Simulation summary

At the PBEsol on HSE06 geometries level, a F dopant on an O site next to Si on the Hf site in zircon-type HfSiO4 (charge 0, spin 1/2, about C1 symmetry, nucleus: Si with 3 O at 1.70 to 1.75 Å, part of the defect and with the most spin) (remark: the isotropic part lacks core polarization) shows a ²⁹Si Fermi contact term of -2252 MHz and a ²⁹Si anisotropic HFCC A_aniso (A∥ = A_iso + 2A_aniso) of -48.7 MHz. According to PBEsol on HSE06 geometries, an Ir interstitial in 4H-SiC (4H polytype, charge 0, spin 1/2, about C1 symmetry, nucleus: Si with 4 C at 1.77 to 1.89 Å, 1.77 Å from the atom with the most spin) (remark: the isotropic part lacks core polarization) has a ²⁹Si Fermi contact term of -27.7 MHz and a ²⁹Si anisotropic HFCC A_aniso (A∥ = A_iso + 2A_aniso) of -2.49 MHz. According to DD-PBE0 on HSE06 geometries, Pt on Si's site next to Se on Si's site in diamond cubic Si [Fd-3m] (charge 0, spin 1, about C3v symmetry, nucleus: Si with 3 Si at 2.34 to 2.36 Å and 1 Se at 2.42 Å, 3.92 Å from the atom with the most spin, mean of 3 alike) (remark: the ground state is unsure; sensitive to the k-mesh; rough, as it's sensitive to the k-mesh; the isotropic part lacks core polarization) has a ²⁹Si Fermi contact term of -4.33 MHz and a ²⁹Si anisotropic HFCC A_aniso (A∥ = A_iso + 2A_aniso) of -0.78 MHz. According to PBEsol on HSE06 geometries, a Si dopant on a Hf site next to a native O interstitial in o-HfO2 [Pca2_1] (charge -1, spin 1/2, about C1 symmetry, nucleus: Si with 6 O at 1.75 to 2.00 Å, part of the defect, 1.76 Å from the atom with the most spin) (remark: this charge is never the stable one; the electron may be partly the host's own; the isotropic part lacks core polarization) has a ²⁹Si Fermi contact term of 15.6 MHz and a ²⁹Si anisotropic HFCC A_aniso (A∥ = A_iso + 2A_aniso) of -0.88 MHz. According to DD-PBE0 on HSE06 geometries, a Si dopant on a P site in zinc-blende InP [F-43m] (charge 0, spin 1/2, about Cs symmetry, nucleus: Si with 4 In at 2.55 to 2.65 Å, part of the defect and with the most spin) (remark: sensitive to the k-mesh; the isotropic part lacks core polarization) has a ²⁹Si Fermi contact term of -3.96 MHz and a ²⁹Si anisotropic HFCC A_aniso (A∥ = A_iso + 2A_aniso) of -26.3 MHz. According to DD-PBE0 on HSE06 geometries, Be on C's site next to Si on C's site in C [Fd-3m] (charge -1, spin 1/2, about C3v symmetry, nucleus: Si with 3 C at 1.75 Å and 1 Be at 1.86 Å, part of the defect and with the most spin) (remark: the isotropic part lacks core polarization) has a ²⁹Si Fermi contact term of -574 MHz and a ²⁹Si anisotropic HFCC A_aniso (A∥ = A_iso + 2A_aniso) of -59.8 MHz. According to DD-PBE0 on HSE06 geometries, a P dopant on a Si site next to a P dopant on a Si site in Si2N2O [Cmc2_1] (charge -1, spin 1/2, about C1 symmetry, nucleus: Si with 1 O at 1.63 Å and 3 N at 1.70 to 1.74 Å, 3.8 Å from the atom with the most spin) (remark: this charge is never the stable one; the isotropic part lacks core polarization) has a ²⁹Si Fermi contact term of -3.68 MHz and a ²⁹Si anisotropic HFCC A_aniso (A∥ = A_iso + 2A_aniso) of -0.52 MHz. According to HSE, Hf on Si's site next to interstitial O in β-Si3N4 [P63/m] (charge -1, spin 1/2, about C1 symmetry, nucleus: Si with 4 N at 1.70 to 1.74 Å, 2.98 Å from the atom with the most spin) (remark: this charge is never the stable one; the isotropic part lacks core polarization) has a ²⁹Si Fermi contact term of 16.4 MHz and a ²⁹Si anisotropic HFCC A_aniso (A∥ = A_iso + 2A_aniso) of -0.91 MHz.